{"compound": "Zn2SiO4", "space_group": "Pbam", "system": "(010) slab, 9.4 Å film", "method": "PBE0", "electron affinity [eV]": 2.38}
{"compound": "HfNI", "space_group": "R-3m", "system": "sheet, 1 layer", "method": "DFT (LDA)", "electron affinity [eV]": 4.33}